Calculated properties

DFT (LDA) predicts that monoclinic InGa2Al2B3P8 [P2, #3] (remark: doubtful: it includes the strain energy of another functional's geometry) has a mixing enthalpy with respect to P222 Ga3Al2B3P8 and P222 In3Al2B3P8 of 3.251 meV atom⁻¹.